Computed values

CoPd2ZrO6 in Imma by r2SCAN+U → net magnetization 0.0 μ_B/atom
Ga5 Ge3 in P-43m, cubic by DFT (r2SCAN) → net magnetization 0.0 μ_B/atom
Au1 Ba1 In1 O4 in C2/m, monoclinic by DFT (r2SCAN) → atomic volume 19 Å³/atom
MnPd4Ag in P4/mmm, (001) surface by DFT (PBEsol) → specific surface energy 1.5 J m-2